{"compound": "Ga4La9", "space_group": "I4/m", "method": "HSE06", "theoretical energy gap [eV]": 0.00}
{"compound": "AgCa4Cd3", "space_group": "Im-3m", "method": "PBEsol", "theoretical energy gap [eV]": 0.00}
{"compound": "Ca2Ga2Sr", "space_group": "P4/mbm", "system": "(101)-oriented surface, t_film = 7.7 Å", "method": "PBEsol", "theoretical energy gap [eV]": 0.00}
{"compound": "Ir2ZnAl", "space_group": "Fm-3m", "method": "HSE06", "theoretical energy gap [eV]": 0.00}
{"compound": "Ga2LaPd2Sc", "space_group": "P-3m1", "system": "(10-10)-oriented surface, t_film = 7.7 Å", "method": "mBEEF", "theoretical energy gap [eV]": 0.00}
{"compound": "SbS", "space_group": "Cm", "method": "HSE06+D3(BJ)", "theoretical energy gap [eV]": 0.00}
{"compound": "Ti2Cu3NiAl2", "space_group": "Pn-3m", "method": "r²SCAN", "theoretical energy gap [eV]": 0.00}
{"compound": "chalcopyrite As2SiZn", "space_group": "I-42d", "method": "HSE06", "theoretical energy gap [eV]": 1.82, "measured": "band gap 1.7 eV (chalcopyrite, 298 K)"}
{"compound": "BrCl3Cu2", "space_group": "Pm", "method": "HSE06+D3(BJ)", "theoretical energy gap [eV]": 1.69}
{"compound": "Ag2Au2La", "space_group": "I4/mmm", "system": "(101)-oriented surface, t_film = 11.5 Å", "method": "PBEsol", "theoretical energy gap [eV]": 0.00}
{"compound": "La6BiSe5", "space_group": "C2/m", "method": "HSE06", "theoretical energy gap [eV]": 0.00}
{"compound": "RhSbSe4", "space_group": "C2/m", "system": "2D form, 2L", "method": "HSE06+D3", "theoretical energy gap [eV]": 1.27}
{"compound": "FePdPt4", "space_group": "P4/mmm", "system": "(110)-oriented surface, t_film = 3.9 Å", "method": "HISS", "theoretical energy gap [eV]": 0.00}
{"compound": "CuMgP", "space_group": "P63mc", "system": "(11-20)-oriented surface, t_film = 9.9 Å", "method": "HSE12s", "remark": "doubtful: the cells may differ in a second way, such as a distortion that only some of them made, so their differences needn't come from the stated change", "theoretical energy gap [eV]": 1.29}
{"compound": "Ca4Ga2N", "space_group": "I41/amd", "system": "(110) surface, 8.4 Å film", "method": "HISS", "theoretical energy gap [eV]": 0.00}
{"compound": "Fe5Ni", "space_group": "C2/m", "system": "(010)-oriented surface, t_film = 10.9 Å", "method": "PBEsol", "remark": "not the ground state", "theoretical energy gap [eV]": 0.00}
{"compound": "In2SeTe", "space_group": "P-3m1", "method": "evGW0@r2SCAN", "theoretical energy gap [eV]": 1.11}
{"compound": "Mg3Au2Ag2", "space_group": "R-3m", "system": "(10-11) surface, 11.7 Å film", "method": "r²SCAN", "theoretical energy gap [eV]": 0.00}
{"compound": "Ca6S2OCl6", "space_group": "P-31m", "method": "PBEsol+D3", "theoretical energy gap [eV]": 3.48}
{"compound": "NaCu4S4", "space_group": "P-3m1", "method": "SCAN", "theoretical energy gap [eV]": 0.00}
{"compound": "AlCl6Fr2Na", "space_group": "Fm-3m", "system": "(110)-oriented surface, t_film = 14.6 Å", "method": "OFR2", "theoretical energy gap [eV]": 3.86}
{"compound": "HfMgO6Y2", "space_group": "P21/c", "system": "(010)-oriented surface, t_film = 8.5 Å", "method": "HSE06", "theoretical energy gap [eV]": 4.50}
{"compound": "Co4MoNb", "space_group": "P-3m1", "system": "(10-10)-oriented surface, t_film = 4.0 Å", "method": "HSEsol", "theoretical energy gap [eV]": 0.00}
{"compound": "AgBi2FS3", "space_group": "P21/m", "system": "(010)-oriented surface, t_film = 9.8 Å", "method": "HSEsol+SOC", "theoretical energy gap [eV]": 1.51}
{"compound": "VS2", "space_group": "R3m", "method": "HSE06+D3(BJ)", "remark": "doubtful", "theoretical energy gap [eV]": 0.40}
{"compound": "GeNTi2", "space_group": "R-3m", "system": "(11-20)-oriented surface, t_film = 6.0 Å", "method": "PBEsol", "theoretical energy gap [eV]": 0.00}
{"compound": "CaWO4", "space_group": "P2/c", "method": "HSE06", "theoretical energy gap [eV]": 5.07}
{"compound": "MnPd6PtRh", "space_group": "Cm", "method": "HSE06", "remark": "not the ground state", "theoretical energy gap [eV]": 0.00}
{"compound": "Al2Ga3P4Sb", "space_group": "R3m", "method": "SCAN+rVV10", "theoretical energy gap [eV]": 0.18}
{"compound": "Al2TeSSe", "space_group": "Cc", "method": "DD-RSH-CAM", "theoretical energy gap [eV]": 3.77}
{"compound": "AgNiZn4", "space_group": "C2/m", "system": "(100)-oriented surface, t_film = 8.6 Å", "method": "HSE06", "theoretical energy gap [eV]": 0.00}
{"compound": "BiGaSb2Se6", "space_group": "Cm", "method": "r2SCAN+rVV10", "theoretical energy gap [eV]": 0.57}